crystal & space group & system & functional & remark & quadrupole coupling eQVzz/h of ⁹⁵Mo [MHz] \\
\hline
4H-SiC & P6$_3$mc, #186 & molybdenum replacing silicon, 4H polytype, charge -1, spin 3/2, on the quasi-cubic site of Si, about Cs symmetry, nucleus: Mo with 4 C at 2.05 to 2.09 Å, part of the defect and with the most spin & DD-PBE0 on HSE06 geometries & not checked against measurements & 6.95 \\
cubic In$_2$O$_3$ & - & magnesium–molybdenum complex (Mg$_{In}$–Mo$_{In}$), charge +1, spin 1/2, on the In site with 6 O at a mean 2.18 Å and the In site with 6 O at a mean 2.19 Å, about C1 symmetry, nucleus: Mo with 6 O at 1.81 to 2.20 Å, part of the defect and with the most spin & r2SCAN on HSE06 geometries & not checked against measurements & -4.08 \\